Task: estimate the RPBE result for Ag substituting for Cu at the (101)[010] symmetric tilt grain boundary in θ-CuAl2 (1.08 solute atoms per nm²) (remark: not checked against measurements; a lower structure of the clean boundary exists).
Answer: E_seg at the most stable site vs. the same site type in bulk CuAl₂ (negative if bound) -0.19 eV